{"compound": "Co2NbSi2", "space_group": "I4/mmm", "system": "+0.8% biaxial strain in the (100) plane", "method": "HSE06", "average DOS within approximately ±0.2 eV of the Fermi level [states/eV per atom]": 0.335, "ΔE vs. the undeformed cell [meV per atom]": 2.149, "⟨σ∥⟩ (tension positive) [GPa]": 3.374}
{"compound": "triclinic ZnTlAlSe₃Te", "space_group": "#1", "system": "-0.5% biaxial strain in the (001) plane", "method": "B3LYP", "calculated Eg (direct) [eV]": 1.599, "ΔE vs. the undeformed cell [meV per atom]": 0.256, "⟨σ∥⟩ (tension positive) [GPa]": -0.282}
{"compound": "rhombohedral aluminum monoxycarbide (Al₂CO)", "space_group": "#166", "method": "PBEsol", "hole effective mass mh* harmonically averaged over directions [mₑ]": 0.618, "shear modulus (VRH average) [GPa]": 127.9, "Young's modulus (Voigt–Reuss–Hill average) [GPa]": 314.7, "elastic modulus C11 [GPa]": 385.9, "elastic modulus C12 [GPa]": 115.9}
{"compound": "tetragonal Au₄Ag₂ZnCd", "space_group": "#139", "system": "+1% uniaxial strain along [110]", "method": "r2SCAN+SOC", "calculated bandgap [eV]": 0.00}
{"compound": "monoclinic GaAl₃P₃Sb", "space_group": "#8", "system": "at 4 GPa", "method": "r2SCAN", "remark": "without LO-TO splitting", "highest Γ-point phonon frequency [cm⁻¹]": 452}
{"compound": "orthorhombic Zn₅S₂Se₃", "space_group": "#44", "system": "+2.4% uniaxial strain along [010]", "method": "PBEsol", "remark": "without LO-TO splitting", "highest Γ-point phonon frequency [cm⁻¹]": 318}
{"compound": "monoclinic As₂SO₆", "space_group": "#15", "method": "r2SCAN", "static dielectric constant κ": 8.1}
{"compound": "NiAs-type magnesium selenide", "system": "-1.5% biaxial strain in the (0001) plane", "method": "HSE06", "V/N [Å³/atom]": 19.9}
{"compound": "tetragonal FrRbNa₂OBr₂", "space_group": "#107", "method": "PBEsol", "electron band mass [mₑ]": 0.30}
{"compound": "rhombohedral K₃RbBeP₂", "space_group": "#160", "method": "PBEsol", "wavenumber of the lowest-lying optical phonon at the Brillouin zone centre (negative if imaginary) [cm⁻¹]": 53.34}
{"compound": "tetragonal YTi₂AlC", "space_group": "#123", "method": "PET-OMAD-S (machine-learned potential)", "remark": "doubtful: the cell and its end members may not have kept one structure", "mixing energy relative to Y₃AlC and Ti₃AlC in the Pm3̄m structure [meV per atom]": 131.6}
{"compound": "orthorhombic La₂Rh", "space_group": "#58", "method": "WC", "average DOS within approximately ±0.4 eV of the Fermi level [states/eV per atom]": 1.014}
{"compound": "orthorhombic LuCoC₂", "space_group": "#38", "system": "+2.25% shear strain between [001] and [010]", "method": "PBEsol", "average DOS within approximately ±0.2 eV of the Fermi level [states/eV per atom]": 0.398, "ΔE vs. the undeformed cell [meV per atom]": 2.618, "tangential stress [GPa]": 3.386}
{"compound": "Mg3Ca", "space_group": "Pm-3m", "method": "WC", "remark": "without LO-TO splitting", "highest Γ-point phonon frequency [cm⁻¹]": 229}
{"compound": "triclinic CuAgCd₂Ga₂Se₆", "space_group": "#1", "method": "HSE06", "remark": "doubtful", "hole effective mass mh* harmonically averaged over directions [mₑ]": 0.271}
{"compound": "BaMg2SeS2", "space_group": "Immm", "system": "+1.5% uniaxial strain along [001]", "method": "r2SCAN", "maximum distance from S to its first-shell neighbors [Å]": 2.626, "average transverse strain [%]": -0.366}
{"compound": "tetragonal Co₂NiAl", "space_group": "#123", "system": "at 12 GPa", "method": "LDA", "calculated bandgap [eV]": 0.00}
{"compound": "hexagonal Sc₄InSnC₂", "space_group": "#187", "method": "LDA", "remark": "doubtful: it includes the strain energy of another functional's geometry", "formation enthalpy [eV/atom]": -0.67}
{"compound": "cubic TiVMoRu", "space_group": "#216", "method": "r2SCAN", "V/N [Å³/atom]": 14.3}
{"compound": "YAg3P", "space_group": "P4mm", "method": "r2SCAN", "ρλ along the c-axis [10⁻¹⁶ Ω m²]": 19.43}
{"compound": "cubic MgHfIrZn", "space_group": "#216", "method": "PBEsol", "bulk modulus B [GPa]": 145}
{"compound": "trigonal InAlPAs", "space_group": "#156", "system": "-4.5% uniaxial strain along [1-100], other dimensions held", "method": "N12", "calculated Eg (direct) [eV]": 1.494}
{"compound": "SiP", "space_group": "C2/m", "system": "+3% uniaxial strain along [010], other dimensions held", "method": "r2SCAN+D3(BJ)", "wavenumber of the lowest-lying optical phonon at the Brillouin zone centre (negative if imaginary) [cm⁻¹]": 97.50}
{"compound": "orthorhombic RbCsAuBi", "space_group": "#40", "method": "SevenNet-0 (machine-learned potential)", "bulk modulus B [GPa]": 13}
{"compound": "Rh2CuGe", "space_group": "P4/mmm", "method": "LDA", "average DOS within approximately ±0.2 eV of the Fermi level [states/eV per atom]": 0.679, "avg. Fermi velocity vF [10⁵ m/s]": 2.745}
{"compound": "K2NaLiZn2O4", "space_group": "Cm", "system": "on the lattice of Rb2NaLiZn2O4", "method": "PBEsol", "remark": "without LO-TO splitting", "highest Γ-point phonon frequency [cm⁻¹]": 587}
{"compound": "MgMo2O4", "space_group": "Fd-3m", "system": "at 12 GPa", "method": "BLYP", "average DOS within approximately ±0.4 eV of the Fermi level [states/eV per atom]": 0.485}
{"compound": "trigonal In₄P₃As", "space_group": "#156", "method": "M06", "calculated Eg (direct) [eV]": 1.282}
{"compound": "tetragonal Co₂NiCdN", "space_group": "#123", "system": "on the lattice of Co2NiZnN", "method": "WC", "average DOS within approximately ±0.2 eV of the Fermi level [states/eV per atom]": 0.957, "spin polarization near EF [%]": -26.67, "largest local spin magnetic moment μ_spin [μ_B]": 0.761}
{"compound": "monoclinic SnBrI₃", "space_group": "#4", "system": "at 4 GPa", "method": "rVV10", "V/N [Å³/atom]": 34.7}
{"compound": "tetragonal Ag₂Cu₂TiTe₄", "space_group": "#121", "method": "PBE0", "V/N [Å³/atom]": 27.1}
{"compound": "monoclinic Ca₄PI₅", "space_group": "#12", "method": "r2SCAN", "formation enthalpy [eV/atom]": -1.90}